Simulation summary

PBEsol run on Sb2STe2, free-standing 2D crystal (remark: doubtful) finished: ionization potential = 5.74 eV
PBE run on D023 ZrAl3, point defect Ta_Zr, x_Ta = 10% finished: density of states within about 0.4 eV of the Fermi energy = 0.272 states/eV per atom